Crystal  Space group  Functional  Permittivity at 633 nm (ε1)  Permittivity at 633 nm (ε2)
Y6S5  C2/m  r²SCAN  -10  9.0
Y6AsSe5  C2/m  r²SCAN  -3.2  1.9
Ba2SrCaAg  P4/mmm  r²SCAN  -7.0  5.4
SrCaAl4  F-43m  r²SCAN  -6.6  15